DFT results

## orthorhombic Ru₂Ni₃Al₃Si₂ (space group Amm2, No. 38), +1% equibiaxial strain in (001)
PBEsol+DMFT results
largest lasting moment of a d shell in the paramagnet: 0.045 μB
largest instantaneous moment of a d shell: 1.377 μB
mass enhancement of the quasiparticles: 1.127

## cubic Li₉NO₃ (space group Pm-3m, No. 221)
HSE06+BSE results
median energy of the optical transitions: 6.766 eV

## rhombohedral GeSi₁₂C (space group R3m, No. 160), +0.5% equibiaxial strain in (0001)
r2SCAN meta-GGA results
density of states within about 0.4 eV of the Fermi level: 0.042 states/eV per atom
energy relative to the unstrained cell: 0.654 meV/atom
mean in-plane stress, positive in tension: 1.117 GPa

## LaGaN2 (space group P3121), -3.6% uniaxial strain along [0001], other dimensions held
MACE-MPA-0 (machine-learned potential) results
energy relative to the unstrained cell: 11.57 meV/atom
uniaxial stress, positive in tension: -6.887 GPa

## rhombohedral Cu₂MoCl₆ (space group R3, No. 146)
rev-vdW-DF2 results
density of states within about 0.2 eV of the Fermi level: 0.536 states/eV per atom
spin polarisation near the Fermi level: 100 %
largest spin moment on one atom: 1.727 μB

## monoclinic Fe₂Au₆Li (space group C2/m, No. 12)
WC results
density of states within about 0.2 eV of the Fermi level: 0.716 states/eV per atom
spin polarisation near the Fermi level: -63.03 %
largest spin moment on one atom: 3.060 μB

## Ba2NiSi3 (space group P-62m)
r2SCAN meta-GGA results
energy of formation: -0.56 eV per atom

## tetragonal TiPtNiHg (space group I-4m2, No. 119)
BEEF-vdW results
energy of formation: -0.23 eV per atom